DFT results

Within HSEsol, orthorhombic CrHf$_6$In$_3$Nb$_2$ in Cmmm is found to have a density of electronic states g(E) within roughly 0.4 eV on either side of the Fermi level of 0.560 states/eV per atom and a ΔE$_{mix}$ vs. P4/mmm Hf$_2$CrIn and P4/mmm Hf$_2$NbIn of 20.02 meV/atom.
Within PBEsol, monoclinic Pb$_7$Se$_2$Te$_5$ in C2/m is found to have an E$_f$ of -0.4 eV per atom.